Q: What does MS2 give for HfTiO4 (P-421m) (+0.8% biaxial strain in the (001) plane)?
A: The ΔE vs. the undeformed cell is 1.619 meV per atom and the average of the two in-plane principal stresses (tension taken as positive) is 3.041 GPa.

Task: estimate the PET-MAD-S 1.6 (machine-learned potential) result for Ca3 Ga4 Si2 (C2/m) (uniaxial strain ∥ [100]: -1%).
Answer: ΔE vs. the undeformed cell 0.526 meV per atom and uniaxial stress σ (positive in tension) -0.783 GPa

Task: estimate the PET-MAD-S 1.6 (machine-learned potential) result for beta-Mn-type Mo3Al2C ((110) biaxial strain, ε = +3%).
Answer: ΔE vs. the undeformed cell 30.07 meV per atom and average of the two in-plane principal stresses (tension taken as positive) 11.38 GPa

Q: What does GGA-PBEsol give for Hg3 S4 Sn1 (P-43m) ((001) biaxial strain, ε = +1%)?
A: The ΔE vs. the undeformed cell is 0.538 meV per atom and the average of the two in-plane principal stresses (tension taken as positive) is 0.319 GPa.